Computed values

formula  symmetry  theory  shear modulus [GPa]  Young's modulus [GPa]
Sr$_{2}$Rh$_{7}$P$_{6}$  #113  r2SCAN+rVV10  63  167